Calculated properties

crystal; system; functional; remark; result
Ir(CH2CHCH2)(CO)* dissociation into Ir(CH2CHCH2)* and CO* on Ir(111); -; optB88-vdW//rev-vdW-DF2; the same calculation in rev-vdW-DF2 missed its lab check; activation energy from the adsorbed reactant 0.19 eV
B-B bond scission in adsorbed B2 to give 2 B* on Rh(211); -; RPBE//rev-vdW-DF2; -; activation energy from the adsorbed reactant 0.35 eV
IrI3* -> IrI2* + I* on IrSi(011) with Si termination, in the b < a < c setting; -; rev-vdW-DF2; this method missed its lab check; activation energy from the adsorbed reactant 0.37 eV
dissociation of H from adsorbed BHOC(CH3)(CHC(CH3)(O)), leaving BOC(CH3)(CHC(CH3)(O))* with H* also adsorbed, at Mo(321); -; optB88-vdW//rev-vdW-DF2; the same calculation in rev-vdW-DF2 missed its lab check; activation energy from the adsorbed reactant 0.23 eV
Al(CH2CHCH2)(C2H5)* → Al(CH2CHCH2)* + C2H5* on Al/Co-terminated CoAl(110); -; rev-vdW-DF2; this method missed its lab check; activation energy from the adsorbed reactant 1.01 eV
scission of surface-bound Ru(CO)2 into surface-bound Ru(CO) and CO on Ru(0001) predosed with N to 3.9 atoms/nm²; slab cell with a surface area of 1.02 nm²; rev-vdW-DF2; "this method missed its lab check on clean surfaces' barriers; the barrier may be too high, as the path starts above the reactants' lowest state; the search may have missed a lower arrangement of the layer"; "activation energy from the adsorbed reactant 0.58 eV; reverse barrier height, Eb,rev, from products at infinite separation on the surface 0.36 eV; ΔΔE_TS (covered − clean, each vs. gas phase) 0.68 eV"
reaction Sc(CH3CH(CH2)CH3)Br2* → Sc(CH3C(CH2)CH3)Br2* + H* on Al/Sc-terminated Al3Sc(111); -; optB88-vdW//rev-vdW-DF2; "the same calculation in rev-vdW-DF2 missed its lab check; the barrier may be too low, as DFT didn't follow the whole path"; activation energy from the adsorbed reactant 0.58 eV
formation of Mo(NH3)* and OH* from Mo(NH3)(OH)* on the Mo/N-terminated (001) facet of β-phase Mo2N; -; RPBE//rev-vdW-DF2; -; activation energy from the adsorbed reactant 0.69 eV
the reaction Ta(N(CH3)2)2(NH3)* → Ta(N(CH3)2)2* + NH3* on N-terminated ε-TaN(10-11); -; RPBE//rev-vdW-DF2; -; activation energy from the adsorbed reactant 0.47 eV
IrCl(CO)* → IrCl* + CO* on Al/Ir-terminated IrAl(110); -; RPBE//rev-vdW-DF2; -; activation energy from the adsorbed reactant 1.13 eV
HfSi(210) surface reaction CH3CHCHC* → CH3CCHC* + H* (Si-terminated slab, cell edges b < c < a); -; r2SCAN+rVV10//rev-vdW-DF2; the same calculation in rev-vdW-DF2 missed its lab check; activation energy from the adsorbed reactant 1.12 eV
reaction Ti(N(CH3)2)(Cp)* → Ti(N(CH3)2)* + (Cp)* on Si-terminated C49-TiSi2(021) (axes a < c < b); -; RPBE//rev-vdW-DF2; -; activation energy from the adsorbed reactant 1.19 eV
reaction Al(C2H5)3* → Al(C2H5)2* + C2H5* on Al/Ni-terminated NiAl(110) precovered with 3.0 (Cp) per nm²; slab cell with a surface area of 1.64 nm²; RPBE//rev-vdW-DF2; the reactant is unbound in this method, so this means little; activation energy from the adsorbed reactant 2.21 eV
the reaction Ti(C2H4)F3* → TiF3* + C2H4* on Al-terminated γ-TiAl(110); -; rev-vdW-DF2; this method missed its lab check; activation energy from the adsorbed reactant 0.81 eV
reaction Cu(C2H4)* → Cu* + C2H4* on Al-terminated θ-CuAl2(001); -; r2SCAN+rVV10//rev-vdW-DF2; the same calculation in rev-vdW-DF2 missed its lab check; activation energy from the adsorbed reactant 0.16 eV
*CH2CHCHCHCHCHCC → *CHCHCHCHCHCHCC + *H over Cu(111); -; r2SCAN+rVV10//rev-vdW-DF2; the same calculation in rev-vdW-DF2 missed its lab check; activation energy from the adsorbed reactant 1.14 eV
reaction AlH2(Cp)* → AlH(Cp)* + H* on Al-terminated Al3Ti(110); -; rev-vdW-DF2; this method missed its lab check; "activation energy from the adsorbed reactant 0.49 eV; TS energy vs. gas-phase reactant -1.76 eV"
surface decomposition of CH3NH* to CH3N* + H* on the Si termination of CoSi2(111); -; RPBE//rev-vdW-DF2; -; activation energy from the adsorbed reactant 1.50 eV
surface decomposition of HCHO* to HCO* + H* on the Si termination of NbSi2(10-12); -; rev-vdW-DF2; "this method missed its lab check; the surface itself rearranges"; "activation energy from the adsorbed reactant 1.11 eV; TS energy vs. gas-phase reactant -0.80 eV"
reaction cyclo[CH2CH2CH2CH2CH2CH2]* → cyclo[CH2CH2CH2CH2CH2CH]* + H* on Si-terminated TiSi(210) (axes b < c < a); -; r2SCAN+rVV10//rev-vdW-DF2; the same calculation in rev-vdW-DF2 missed its lab check; "activation energy from the adsorbed reactant 1.23 eV; TS energy vs. gas-phase reactant 0.60 eV"
surface dissociation step CH2C* + * → CHC* + H* on Si/Ti-terminated Ti5Si3(0001); -; optB88-vdW//rev-vdW-DF2; "the same calculation in rev-vdW-DF2 missed its lab check; the program warned about an electronic state"; activation energy from the adsorbed reactant 0.33 eV
SiHN(CH3)2* → N(CH3)2* + SiH* on Si-terminated tetragonal MoSi2(112); -; RPBE//rev-vdW-DF2; "the surface itself rearranges; the top lies below the separated reactants or products"; activation energy from the adsorbed reactant -0.01 eV
reaction OSiO* → SiO* + O* on Ru/Si-terminated CsCl-type RuSi(110); -; r2SCAN+rVV10//rev-vdW-DF2; "the same calculation in rev-vdW-DF2 missed its lab check; the surface itself rearranges; a pose that displaces a surface atom is lower"; activation energy from the adsorbed reactant 1.17 eV
reaction Ti(N(CH3)2)(NH3)(Cp)* → Ti(N(CH3)2)(NH2)(Cp)* + H* on N/Ti-terminated TiN(100); -; optB88-vdW//rev-vdW-DF2; the same calculation in rev-vdW-DF2 missed its lab check; activation energy from the adsorbed reactant 0.34 eV